Simulation summary

At the r2SCAN level, Ca2PtBi3 (space group R32) (remark: doubtful: this method may have relaxed the cell to another structure than the given one) shows a formation energy of -0.51 eV per atom.
According to HSE06, CdZnSe2 (space group Pmc21) has a formation energy of -0.81 eV per atom.
According to MACE-MPA-0 (machine-learned potential), BaSrGe2O6 (space group Fm-3m) has a formation energy of -2.26 eV per atom.
At the HSE06 level, Nb3Mo3RuCu (space group Pmm2) shows a formation energy of 0.01 eV per atom.
According to PBEsol, MoNi2Al (space group P4/mmm) has a formation energy of -0.33 eV per atom.
At the AM05 level, Al4As3Sb (space group R3m) (remark: doubtful: it includes the strain energy of another functional's geometry) shows a formation energy of -0.30 eV per atom.
At the LDA level, Rb2TaNbO6 (space group Imm2) (remark: doubtful: it includes the strain energy of another functional's geometry) shows a formation energy of -2.90 eV per atom.
According to PBEsol, In4P3Sb (space group R3m) has a formation energy of -0.13 eV per atom.
At the LDA level, Sr2PtZn (space group P4/mmm) shows a formation energy of -0.44 eV per atom.
According to rev-vdW-DF2, Cs3AuI2 (space group I4/mmm) has a formation energy of -1.31 eV per atom.
According to HSE06, Mg3Sc2Rh (space group P4/mmm) has a formation energy of -0.44 eV per atom.
At the PBEsol level, Be2Zn3STe4 (space group R3m) shows a formation energy of -0.40 eV per atom.
According to r2SCAN, FrNiH (space group Cmcm) has a formation energy of 0.11 eV per atom.
According to MACE-MPA-0 (machine-learned potential), ScZrTi2As2 (space group I4mm) has a formation energy of -1.00 eV per atom.
At the MACE-MPA-0 (machine-learned potential) level, Sr4OSe3 (space group Pmmm) shows a formation energy of -2.13 eV per atom.
According to OFR2, Ti4Cr (space group I4/m) (remark: doubtful: it includes the strain energy of another functional's geometry) has a formation energy of 0.04 eV per atom.
According to r2SCAN, NiPdAg4 (space group Pmmm) has a formation energy of 0.10 eV per atom.
At the optB86b-vdW level, Sn2PbGeSe2Te2 (space group Pm) shows a formation energy of -0.31 eV per atom.
According to PET-MAD-S 1.6 (machine-learned potential), SrAuP (space group P-6m2) has a formation energy of -1.05 eV per atom.
At the MACE-MPA-0 (machine-learned potential) level, Co6SiGe2 (space group P-62m) shows a formation energy of -0.19 eV per atom.
At the HSE06 level, Ga3AlInBi3Sb2 (space group P1) shows a formation energy of -0.12 eV per atom.
At the AM05 level, Cu3Sn (space group P63/mmc) (remark: doubtful: it includes the strain energy of another functional's geometry) shows a formation energy of -0.02 eV per atom. In the lab, Cu3Sn (phase not stated) shows a formation enthalpy of -8 kcal/mol.
According to MS-B86bl, Cu3Ag3O2 (space group P1) (remark: doubtful: it includes the strain energy of another functional's geometry) has a formation energy of -0.02 eV per atom.
At the rev-vdW-DF2 level, Rb2NaInBr4 (space group P2/m) (remark: doubtful: it includes the strain energy of another functional's geometry) shows a formation energy of -1.69 eV per atom.